Computed values

According to DFT-HSE06, H_i in a-In-Sn-Zn-O (In:Sn:Zn = 4:1:1) (N = 150 atoms, sample 3, EF − E_CBM = 0, with respect to ½H2) (remark: a learned potential made the glass; the activation energy is too high, to judge by measurements on In-Ga-Zn oxides) has a combined formation (lowest) and long-range migration energy, E_f + Eb, in the +1 charge state of -0.35 eV.